First-principles data

Q: What does a collision-limit estimate on ωB97M-V//PBE0-D3(BJ) with Lindemann falloff give for the gas-phase reaction cyclo[C(CHCHO)CHCHCHCH] → cyclo[C(CHCO)CHCHCHCH] + H (remark: not checked against measurements)?
A: The common logarithm of an upper bound to k in s⁻¹ at 300 °C, N2 bath gas at 100 Pa is -10.7.

Task: estimate the result of a collision-limit estimate on ωB97M(2)//PBE0-D3(BJ) with Lindemann falloff for the gas-phase reaction HfI3 → HfI2 + I (remark: not checked against measurements).
Answer: common logarithm of an upper bound to k in s⁻¹ at 300 °C, N2 bath gas at 100 Pa -18.6

Q: What does a collision-limit estimate on ωB97M-V//PBE0-D3(BJ) with Lindemann falloff give for the gas-phase reaction BH2N(C(CH3)(NCH3))(CH3) → BHN(C(CH3)(NCH3))(CH3) + H (remark: not checked against measurements)?
A: The common logarithm of an upper bound to k in s⁻¹ at 300 °C, N2 bath gas at 100 Pa is -15.2.

Task: estimate the result of a collision-limit estimate on PBE0-D3(BJ) with Lindemann falloff for the gas-phase reaction Zn(C2H5)2 → Zn(C2H5) + C2H5 (remark: not checked against measurements).
Answer: common logarithm of an upper bound to k in s⁻¹ at 300 °C, N2 bath gas at 100 Pa -4.3

Task: estimate the result of a collision-limit estimate on r2SCAN-D4//PBE0-D3(BJ) with Lindemann falloff for the gas-phase reaction CH2CNCCH → CH2CN + CHC (remark: not checked against measurements).
Answer: common logarithm of an upper bound to k in s⁻¹ at 300 °C, N2 bath gas at 100 Pa -14.1

Q: What does a collision-limit estimate on CCSD(T)//PBE0-D3(BJ) with Lindemann falloff give for the gas-phase reaction CH3CH2N(CH3)CH3 → N(CH3)2 + C2H5 (remark: not checked against measurements)?
A: The common logarithm of an upper bound to k in s⁻¹ at 300 °C, N2 bath gas at 100 Pa is -9.4.